[r²SCAN+D3(BJ)] LiH3O2 (space group #12), nitrogen replacing oxygen (3-fold site), 1 out of 16: net spin magnetisation per cell = 1 Bohr magnetons, largest atomic spin magnetic moment = 0.169 Bohr magnetons
[HSE06] NiPtFe2 (space group #139), neutral vacancy on the iron sublattice, 32 atoms per supercell (remark: doubtful): net spin magnetisation per cell = 57.23 Bohr magnetons
[HSEsol] stannic sulfide (space group #166), yttrium replacing tin (site 1 of 2), 1 out of 12 (remark: doubtful): net spin magnetisation per cell = 0.248 Bohr magnetons, largest atomic spin magnetic moment = 0.026 Bohr magnetons
[r2SCAN] MnSc2MgO6 (space group #148), copper replacing magnesium, 1 out of 4 (remark: doubtful): net spin magnetisation per cell = 11 Bohr magnetons, largest atomic spin magnetic moment = 2.663 Bohr magnetons